Task: estimate the transition-state theory on r2SCAN+rVV10 result for the reaction O-H* + EtI → O-C2H5* + HI (EtI = iodoethane) on non-crystalline Al2O3 with 7.2 surface OH groups per square nanometer (1.11 nm² supercell, gas pressure 10 Pa) (remark: this method missed its lab check on sticking probabilities; one patch of a glass that a learned potential made; other bonds change too; the slab has a lower form).
Answer: Arrhenius E_a of the reaction from the adsorbed state at 250 °C 0.74 eV, log10(ν / s⁻¹) of the reaction out of the adsorbed state at 250 °C 12.0, log10 of the rate constant from the adsorbed state in s⁻¹ at 250 °C 4.8, log10(k_rev/s⁻¹) at 250 °C 12.1 and lg of the reactive collision probability at the surface at 250 °C -6.4

Q: What does transition-state theory on HSE06-D3(BJ)//r2SCAN+rVV10 give for the reaction O-H* + MoO2Cl2 → O-MoO2Cl* + HCl at a full inhibitor layer of aniline (bound by aniline + OH* → C6H6N* + H2O; 2.7 per nm²) on Mo native oxide, modeled as a-MoO3 with 4.1 OH/nm² (1.46 nm² supercell, gas pressure 10 Pa) (remark: not checked against measurements; from a constrained structure, not a true saddle; one patch of a glass that a learned potential made; with estimated vibrations)?
A: The Arrhenius E_a of the reaction from the adsorbed state at 400 °C is 0.87 eV, the log10 of the rate constant from the adsorbed state in s⁻¹ at 400 °C is 6.7, the log10(k_rev/s⁻¹) at 400 °C is 8.4 and the lg of the reactive collision probability at the surface at 400 °C is -5.5.

Q: What does transition-state theory on r2SCAN+rVV10 give for the reaction N-H* + CoCp2 → N-Co(C5H5)* + CpH (CoCp2 = bis(cyclopentadienyl)cobalt) on amorphous Si3N4 with 4.3 NH2 and 4.3 NH per nm² (1.16 nm² cell, gas at 10 Pa) (remark: this method missed its lab check on sticking probabilities; a lower path may exist; a spin crossing wasn't calculated; its edge-sharing tetrahedra may be unusually reactive; one patch of a glass that a learned potential made; the slab has a lower form)?
A: The Arrhenius E_a of the reaction from the adsorbed state at 250 °C is 1.33 eV, the log10(ν / s⁻¹) of the reaction out of the adsorbed state at 250 °C is 11.4, the log10 of the rate constant from the adsorbed state in s⁻¹ at 250 °C is -1.3, the log10(k_rev/s⁻¹) at 250 °C is 5.9 and the lg of the reactive collision probability at the surface at 250 °C is -12.4.

Q: What does transition-state theory on rev-vdW-DF2//r2SCAN+rVV10 give for the reaction O-H* + Ru(EtCp)2 → O-Ru(EtCp)* + EtCpH (Ru(EtCp)2 = bis(ethylcyclopentadienyl)ruthenium) at a full inhibitor layer of butanethiol (bound by BuSH + OH* → C4H9S* + H2O; 3.3 per nm²) on amorphous HfO2 with 6.7 OH per nm² (1.19 nm² cell, gas at 10 Pa) (remark: not checked against measurements; from a constrained structure, not a true saddle; one patch of a glass that a learned potential made; with estimated vibrations)?
A: The Arrhenius E_a of the reaction from the adsorbed state at 250 °C is 1.67 eV, the log10 of the rate constant from the adsorbed state in s⁻¹ at 250 °C is -3.6, the log10(k_rev/s⁻¹) at 250 °C is 9.7 and the lg of the reactive collision probability at the surface at 250 °C is -16.2.

Q: What does transition-state theory on optB88-vdW//r2SCAN+rVV10 give for the reaction O-H* + Ru(tmm)(CO)3 → O-Ru(CO)3(tmm·H)* (Ru(tmm)(CO)3 = tricarbonyl(trimethylenemethane)ruthenium) at a full inhibitor layer of (dimethylamino)trimethylsilane (bound by SiMe3(NMe2) + H* → SiC3H9* + C2H7N; 2.8 per nm²) on non-crystalline SiO2 with 4.1 surface OH groups per square nanometer (1.45 nm² supercell, gas pressure 10 Pa) (remark: not checked against measurements; an unconfirmed saddle; one patch of a glass that a learned potential made; the slab has a lower form; with estimated vibrations)?
A: The Arrhenius E_a of the reaction from the adsorbed state at 250 °C is 2.82 eV, the log10 of the rate constant from the adsorbed state in s⁻¹ at 250 °C is -15.2, the log10(k_rev/s⁻¹) at 250 °C is 6.1 and the log10 of the forward turnover frequency in s⁻¹ at 250 °C, neglecting the reverse reaction is -22.7.

Q: What does transition-state theory on r2SCAN+rVV10 give for the reaction SiMe3Cl → C3H8ClSi* + H* (by C-H scission; SiMe3Cl = chlorotrimethylsilane) on bare W(110) surface (1.13 nm² supercell, gas pressure 10 Pa) (remark: this method missed its lab check on sticking probabilities; with estimated vibrations)?
A: The Arrhenius E_a of the reaction from the adsorbed state at 250 °C is 0.43 eV, the log10(ν / s⁻¹) of the reaction out of the adsorbed state at 250 °C is 12.2, the log10 of the rate constant from the adsorbed state in s⁻¹ at 250 °C is 8.1, the log10(k_rev/s⁻¹) at 250 °C is 0.0 and the lg of the reactive collision probability at the surface at 250 °C is -1.1.

Task: estimate the transition-state theory on r2SCAN+rVV10 result for the reaction HfCp(NMe2)3 → Hf(C5H5)(NMe2)2* + NMe2* (HfCp(NMe2)3 = (cyclopentadienyl)tris(dimethylamido)hafnium) at a full inhibitor layer of benzotriazole (bound by benzotriazole → C6H4N3* + ½ H2; 4.7 per nm²) on bare Cu(111) surface (1.48 nm² supercell, gas pressure 10 Pa) (remark: not checked against measurements; a surface atom is drawn up, over an unknown barrier; from a constrained structure, not a true saddle; with estimated vibrations).
Answer: Arrhenius E_a of the reaction from the adsorbed state at 250 °C 3.72 eV, log10(ν / s⁻¹) of the reaction out of the adsorbed state at 250 °C 9.8, log10 of the rate constant from the adsorbed state in s⁻¹ at 250 °C -26.0 and lg of the reactive collision probability at the surface at 250 °C -40.0

Q: What does transition-state theory on optB88-vdW//r2SCAN+rVV10 give for the reaction Hf(NMe2)4 → Hf(NMe2)3* + NMe2* (Hf(NMe2)4 = tetrakis(dimethylamido)hafnium) at a full inhibitor layer of acetic acid (bound by AcOH → C2H3O* + O* + ½ H2; 3.9 per nm²) on bare Mo(110) surface (1.54 nm² supercell, gas pressure 10 Pa) (remark: not checked against measurements; an unconfirmed saddle; with estimated vibrations)?
A: The Arrhenius E_a of the reaction from the adsorbed state at 250 °C is 0.69 eV, the log10 of the rate constant from the adsorbed state in s⁻¹ at 250 °C is 2.4, the log10(k_rev/s⁻¹) at 250 °C is -0.4 and the log10 of the forward turnover frequency in s⁻¹ at 250 °C, neglecting the reverse reaction is -3.3.

Task: estimate the transition-state theory on rev-vdW-DF2//r2SCAN+rVV10 result for the reaction Cl* + SiH4 → H* + SiH3Cl on Si(100)-(2×1) with Cl-Si-Si-Cl surface dimers (one Cl per dimer atom) (1.18 nm² supercell, gas pressure 10 Pa) (remark: this method missed its lab check on sticking probabilities).
Answer: Arrhenius E_a of the reaction from the adsorbed state at 250 °C 1.48 eV, log10 of the rate constant from the adsorbed state in s⁻¹ at 250 °C -3.8, log10(k_rev/s⁻¹) at 250 °C 0.6 and lg of the reactive collision probability at the surface at 250 °C -16.6

Q: What does transition-state theory on optB88-vdW//r2SCAN+rVV10 give for the reaction O-H* + Ru(tmm)(CO)3 → O-Ru(CO)3(tmm·H)* (Ru(tmm)(CO)3 = tricarbonyl(trimethylenemethane)ruthenium) at a full inhibitor layer of trimethoxy(propyl)silane (bound by Si(nPr)(OMe)3 + H* → SiC5H13O2* + CH4O; 2.0 per nm²), less one molecule per cell, on OH-terminated a-WO3 (4.1 OH/nm²) as a model for tungsten native oxide (1.46 nm² supercell, gas pressure 10 Pa) (remark: not checked against measurements; an unconfirmed saddle; one patch of a glass that a learned potential made; with estimated vibrations)?
A: The Arrhenius E_a of the reaction from the adsorbed state at 250 °C is 0.89 eV, the log10 of the rate constant from the adsorbed state in s⁻¹ at 250 °C is 4.1, the log10(k_rev/s⁻¹) at 250 °C is 7.5 and the log10 of the forward turnover frequency in s⁻¹ at 250 °C, neglecting the reverse reaction is -0.2.

Task: estimate the transition-state theory on rev-vdW-DF2//r2SCAN+rVV10 result for the reaction O-H* + Hf(MeCp)2Me2 → O-Hf(MeCp)2Me* + CH4 (Hf(MeCp)2Me2 = dimethylbis(methylcyclopentadienyl)hafnium) on amorphous TiO2 with 4.1 OH per nm² (1.46 nm² cell, gas at 10 Pa) (remark: this method missed its lab check on sticking probabilities; one patch of a glass that a learned potential made).
Answer: Arrhenius E_a of the reaction from the adsorbed state at 250 °C 0.20 eV, log10 of the rate constant from the adsorbed state in s⁻¹ at 250 °C 9.9, log10(k_rev/s⁻¹) at 250 °C -9.5 and lg of the reactive collision probability at the surface at 250 °C -0.1

Q: What does transition-state theory on optB88-vdW//r2SCAN+rVV10 give for the reaction PH3 → PH2* + H* on bare Si0.5Ge0.5(100) in the p(2×2) buckled-dimer reconstruction (1.22 nm² supercell, gas pressure 10 Pa) (remark: r2SCAN+rVV10 missed its lab check on sticking probabilities; a lower path may exist; one random arrangement of the alloy)?
A: The Arrhenius E_a of the reaction from the adsorbed state at 250 °C is 0.44 eV, the log10 of the rate constant from the adsorbed state in s⁻¹ at 250 °C is 8.2, the log10(k_rev/s⁻¹) at 250 °C is 4.6 and the log10 of the forward turnover frequency in s⁻¹ at 250 °C, neglecting the reverse reaction is 4.6.